Simulation summary

| crystal | case | method | remark | ¹⁷O quadrupole coupling C_Q (eQV_zz/h) [MHz] |
|---|---|---|---|---|
| amorphous InGaZnO_x (In/Ga/Zn molar ratio 2/1/2) | O atom (bonded to 1 Ga and 2 Zn at 1.80 to 1.94 Å), defect-free, melt-quenched sample 4 | HSE06 on r2SCAN geometries | such values missed their lab check; a learned potential made the glass; the sign means little, as η is near 1 | 5.07 |